Computed values

compound; symmetry; system; theory; remark; substitutional energy [eV]
ScCu5Sn2; P4/mmm; Y substituting for Sc, 1 in 4; SevenNet-l3i5 (machine-learned potential); -; -0.01
CaRu4Sn6; I-42m; Al substituting for Sn (site 1 of 2), 1 in 18; r²SCAN+SOC; doubtful: it includes the strain energy of another functional's geometry; 0.31
triclinic Cs₂AgNbS₄; P1̄; Au_Ag, 1 in 4; r²SCAN; -; 0.39
monoclinic N₅S₅Cl; C2/c; I_Cl, 1 in 4; PBEsol+D3; doubtful: it includes the strain energy of another functional's geometry; 0.56
fluorite-type PtSn₂; Fm3̄m; Lu_Sn, 1 in 16; GGA-PBEsol; -; -1.67
monoclinic ordered Zr₀.₂₅Ti₀.₇₅Ge₀.₇₅Si₁.₂₅; P2; Al_Ge (next to 2 Ge, 7 Si, 3 Ti and 2 Zr), 1 in 9; LDA; doubtful: it includes the strain energy of another functional's geometry; 0.34
tetragonal MgAg₂GeS₄; I4̄; Ga_Ge, 1 in 5; PET-MAD-S 1.6 (machine-learned potential); -; -0.63
tetragonal LaSc₃Zn₄; P4/mmm; Mg_Sc (site 2 of 3), 1 in 12; MS-B86bl; doubtful: it includes the strain energy of another functional's geometry; 0.22